Computed values

When CuMg<sub>2</sub>IrO<sub>6</sub> in #1 is calculated with DFT (r2SCAN), the cell volume per atom is 10.3 Å³ per atom. We ran r²SCAN+rVV10 on the (102) surface plane of famatinite-type Cu<sub>3</sub>AsSe<sub>4</sub> and found that its surface energy per unit area is 0.44 J/m². When SrYBiSe<sub>4</sub> in #10 is calculated with r²SCAN+rVV10 (remark: with spin-orbit coupling), the energy relative to competing phases is 42 meV per atom. When the (110) surface plane of ScZnGa<sub>2</sub> in #123 is calculated with DFT (r2SCAN), the surface energy per unit area is 1.44 J/m². We ran DFT (r2SCAN) on MgZr2Be2 in P4/mbm and found that its compression modulus is 97 GPa. We ran band alignment in G0W0 (on r²SCAN's bands) on the (001) surface of β-Sr2SiO4 in P21/c (remark: about 1.3 eV more on a face of like energy) and found that its IP (G0W0, most stable surface) is 6.19 eV and its depth of the G0W0 quasiparticle conduction band edge below the vacuum level is -1.39 eV. When the (001) surface of Li4PdCrO6 in C2 is calculated with r²SCAN+rVV10, the surface energy per unit area is 1.19 J/m². When the (11-21) surface plane of YIr<sub>3</sub>Ga<sub>2</sub> in #191 is calculated with DFT (r2SCAN), the surface energy per unit area is 1.66 J/m². When the (221) surface plane of CsCl-type TmIr is calculated with DFT (r2SCAN), the surface energy per unit area is 1.91 J/m². We ran RPA on RPBE's orbitals, for r²SCAN+rVV10's lowest face on Lu<sub>2</sub>Ni<sub>2</sub>Al in #71 and found that its surface formation energy calculated within the random-phase approximation (RPA) is 1.45 J/m². When interstitial Cu in Zn4SeS3 in R3m is calculated with a hydrogen-like model (on r²SCAN's band mass) (remark: a hydrogen-like estimate), the donor CTL below the CB minimum is 0.03 eV and the deepest defect level measured from the nearest band edge is 0.03 eV. We ran DFT (r2SCAN) on YPt<sub>2</sub>Si<sub>2</sub> in #129 and found that its rigidity modulus is 42 GPa and its elastic modulus is 117 GPa. We ran DFT (r2SCAN) on FeNi5 in C2/m and found that its cell volume per atom is 10.7 Å³ per atom. We ran hybrid DFT (HSE06) on simmonsite Na<sub>2</sub>LiAlF<sub>6</sub> and found that its computed band gap E<sub>g</sub> is 10.05 eV. We ran r²SCAN+rVV10 on ZnInAsTe in #160 and found that its lowest antisite pair formation energy is 0.33 eV. When Rh7ReSe36Cl24 in P1 is calculated with r²SCAN+rVV10, the formation energy per atom is -0.46 eV/atom.